First-principles data

[LDA] wurtzite GaSb (space group P63mc), (11-20) surface, 12.8 Å film: E_surf = 0.57 J/m^2
[HSE] (11-20)-oriented CuGaPCl surface (space group #160), 7.7 Å thick film: computed minimum direct band gap = 2.958 eV
[LDA] LiBC5, thin (010)-oriented layer, ~12 Å thick ({10-10} of the parent hexagonal lattice): electron affinity χ = 5.25 eV
[PET-OMAD-S (machine-learned potential)] MgZn5O6 (space group R3), Al substituting for Zn (site 1 of 3), 1 in 20: ΔE_sub = -3.03 eV